Simulation summary

HfZrO4 (space group P2_1), Ca_Hf defect, alloy with ordered site occupancies; DD-RSH-CAM; nearest-neighbour Ca–O distance, charge state 0 2.12 Å; Δr(Ca) from the lattice site, q = 0 0.23 Å; nearest-neighbour Ca–O distance, charge state -2 2.19 Å; Δr(Ca) from the lattice site, q = -2 0.06 Å
reaction Ru(acac)3(g) → Ru(s) + 9/2 C2H4(g) + 6 CO(g) + 3/2 H2(g), acac: acetylacetonate; optB88-vdW//rev-vdW-DF2 (remark: this method missed its lab check, putting depositions too far uphill); reaction energy without zero-point or thermal corrections 9.79 eV; thermodynamic driving force as ΔG of reaction at 200 °C, each gas at 1 bar 0.53 eV; thermodynamic driving force as ΔG of reaction at 300 °C, each gas at 1 bar -1.17 eV; thermodynamic driving force as ΔG of reaction at 400 °C, each gas at 1 bar -2.86 eV
amorphous Si3N4 with NH2 and NH surface densities of 4.3 and 4.3 nm⁻², etch step (*N)3Si(NH2) + HF(g) → (*N)2SiF(NH2) + *NH (HF breaking the Si-N back bond, with a neighbouring group of the surface as the proton's relay), at the Si atom initially coordinated to four N atoms at 1.72, 1.75, 1.77 and 1.77 Å, breaking the 1.77 Å bond, 1.16 nm² supercell; RPBE//r2SCAN+rVV10 (remark: r2SCAN+rVV10 missed its lab check on barriers; a barrierless path may exist; a higher saddle may lie on the way; its edge-sharing tetrahedra may be unusually reactive; one patch of a glass that a learned potential made; one site of one small amorphous model; the saddle covers only a later part of the step; the surface is metastable, as it has a lower form); barrier height ΔE‡ above the adsorbed pre-reaction complex 2.26 eV; transition-state energy relative to the separated reactants 1.62 eV
antipolar o-HfO2 (Pbca) with 12.5% Y cation substitution compensated by 3.12% vacancies on the O sublattice, on a (111) polar-phase template at -2% epitaxial strain, in its own energetically favored orientation, one Hf28Y4O62 quasirandom configuration; LDA (remark: not checked against measurements); smallest pseudocubic lattice constant 4.997 Å; intermediate-length cell edge in the pseudocubic setting 5.036 Å; longest pseudocubic lattice parameter 5.124 Å
Ga-doped zinc-blende Zn0.67Mg0.33O (4.17% of cation sites) with 2.08% compensating cation vacancies, zero stress, one Zn29Mg16Ga2O48 special quasirandom structure (SQS); HSE06 on r2SCAN+rVV10 geometries (remark: not checked against measurements); VBM position with the wurtzite VBM as zero, anion-aligned -0.12 eV; E_CBM − E_CBM(wurtzite), aligned at the anions -0.13 eV
α-cristobalite SiO2(101) with 4.9 single silanols per nm², reaction O-H* + GeCl4 + MeNH2 → O-GeCl3* + MeNH2·HCl (first ligand exchange), 1.63 nm² cell; r2SCAN+rVV10; ZPE(TS) − ZPE(adsorbed reactants) 0.02 eV; ZPE correction to the TS energy (relative to separated reactants) 0.12 eV; zero-point correction to the co-adsorption energy of both molecules before reaction 0.10 eV; ΔE_ZPE of reaction, separated products minus separated reactants -0.03 eV
pristine rutile TiO2(110), ligand transfer O* + PCl3 → O-PCl2* + Cl*, which hands Cl to a top Ti atom (originally bonded to 5 O), 1.15 nm² surface cell; rev-vdW-DF2//r2SCAN+rVV10 (remark: not checked against measurements; its electronic state is in doubt; sensitive to the slab's thickness; the surface has already gained unpaired spins); adsorption energy E_ads prior to reaction, with negative values for exothermic adsorption -0.51 eV
Si0.5Ge0.5(100) with Si–OH and Ge–H on every dimer, alternating sides along the dimer row, surface O atom (bonded to H, and to Si of the adsorbate; accepting an H bond from O; 1.4 Å above the adsorbate-free surface's top heavy atom) beside reacted Si2H6 (split into SiH3 (on Si) and H4OSi (with OH from the slab, with no bond to the surface)), coverage = 0.82/nm2; HSE06 ΔSCF on r2SCAN+rVV10 geometries (remark: its lab check passed, but had no case like this; one random arrangement of the alloy; other products may be lower); binding energy Eb of the oxygen 1s level with respect to the vacuum level of the surface without adsorbates (calibrated to one measured line) 537.38 eV
gaseous S(OH)(OtBu), name: (tert-butoxo)(hydroxo)sulfur; ωB97X-D3(BJ); Hirshfeld partial charge on sulfur 0.12 e; Hirshfeld charge of the hydroxo ligand -0.06 e; Hirshfeld charge on the tert-butoxide ligand -0.06 e
α-Al2O3, nearest-neighbor C_Al–Y_Al pair, most stable geometry for each charge state; HSE06 (remark: not checked against measurements); lowest principal value of the defect elastic dipole, q = +1, Fermi energy at the valence-band maximum (expansion positive) 15.9 eV; intermediate principal value of the force dipole tensor (elastic dipole, positive for dilation of the crystal) in the +1 charge state, EF at the valence band top 22.5 eV; largest elastic dipole eigenvalue at charge +1, Fermi energy at the valence-band maximum (positive if the lattice expands) 35.1 eV
ferroelectric orthorhombic (Pca2_1) Hf0.5Zr0.5O2(001) sandwiched between short-circuited Si-terminated CoSi2(001) electrodes, 8 cation planes thick, ordered alloy, fluorite-type CoSi2 strained to fit the film, abrupt single-domain model, polarization counted from cubic fluorite, with 1/2 O added for each outermost cation at its top interface, polarized away from the top interface; TASK on r2SCAN+rVV10 geometries (remark: the same calculation in HSE06 missed its lab check; the electrode is strained by up to 5.1%); n-type SBH (polarization away from the interface) 3.03 eV; n-type SBH (polarization into the interface) 2.06 eV; hole Schottky barrier height with polarization pointing away from the interface 2.29 eV; φBp at the interface where P points from the film into the electrode 3.25 eV
bixbyite In2O3 (space group Ia-3), Ga on In's site next to Mo on In's site, charge +1, spin 1, on the In site with 6 O at a mean 2.18 Å and the In site with 6 O at a mean 2.19 Å, about C1 symmetry, nucleus: In with 6 O at 2.12 to 2.25 Å, 3.32 Å from the atom with the most spin; HSE06 (remark: the isotropic part lacks core polarization); smallest-magnitude principal value of the ¹¹⁵In hyperfine tensor 110 MHz; A(¹¹⁵In) principal value (second largest in magnitude) 110 MHz; A(¹¹⁵In) principal value (largest in magnitude) 115 MHz